Calculated properties

Calculations on panichiite ((NH4)2SnCl6) with r²SCAN+rVV10 yield a bulk elastic modulus of 22 GPa. As measured, (NH4)2SnCl6 (Fm-3m) has a bulk modulus of 13.6 GPa (single crystal, 292 K, from single-crystal elastic constants).
With r²SCAN+rVV10, we obtain for C14H12Fe2N2O6 (P21/c) an average volume per atom of 10.8 A^3/atom.
With DFT (r2SCAN), we obtain for YPd12In3 (P4/mmm) an ε″ (interband, 0.5 eV) of 74, an ε″ (interband, 0.75 eV) of 46, an ε″ (interband, 1 eV) of 23, an ε″ (interband, 1.25 eV) of 21, an ε″ (interband, 1.5 eV) of 27 and an ε″ (interband, 2 eV) of 29.
With DFT (r2SCAN), we obtain for PdSi64 (P-43m) an electron occupation of the 4d subshell per palladium atom of 9.4, a centre of gravity of the occupied Pd 4d states with respect to the top of the valence band of -3.64 eV, an electron occupation of the 3p subshell per silicon atom of 2.8 and a centre of gravity of the occupied Si 3p states with respect to the top of the valence band of -3.70 eV.
Calculations on Cs2RbAs2Cl9 (P-3m1) with r²SCAN+rVV10 yield an E(VB) − E(VB−1) of 1.20 eV.
With hybrid DFT (HSE06), we obtain for C17H15BrO4 (P-1) a theoretical Eg (direct) of 4.62 eV and a theoretical band-gap energy (incl. SOC) of 4.62 eV.
Calculations on ThPdIn (P-62m) with DFT (r2SCAN) yield a real part of the relative permittivity at 633 nm of -0.57 and an Im(ε) at 633 nm of 27.
With hybrid DFT (HSE06), we obtain for Ba2ScIrO6 (Fm-3m) a theoretical Eg (direct) of 1.12 eV.
Calculations on Ni5Ir4Si4 (I4/m) with DFT (r2SCAN) yield a lightness (L*) of 79, an a* (CIELAB colour) of 2, a CIELAB b* of 4 and a chroma C* of 4.
With DFT (r2SCAN), we obtain for Pd5AgAu2 (Pbam) a real part of the relative permittivity at 633 nm of -9.6 and an Im(ε) at 633 nm of 17.
Calculations on AlGeP (P3m1) with DFT (r2SCAN) yield a bulk elastic modulus of 83 GPa.
With DFT (r2SCAN), we obtain for Na6SnO5 (I4mm) a theoretical Eg (direct) of 2.45 eV and a theoretical band-gap energy (incl. SOC) of 2.45 eV.